Q: What does B3PW91 give for chlorine replacing oxygen (Cl_{O}) (site 3 of 4) in barium vanadium oxide (Ba2VO4) in P21/c, No. 14 (substituted fraction x = 1/16)?
A: The calculated E_gap (HOMO-LUMO) is 2.657 eV, the M_tot per cell is 5 μB and the maximum local spin moment is 1.669 μB.

Q: What does optPBE-vdW give for a neutral Ga-on-In antisite (next to 3 As and 1 Sb) in In2Ga3AsSb4 in Cm (30-atom cell)?
A: The calculated E_gap (HOMO-LUMO) is 0.000 eV.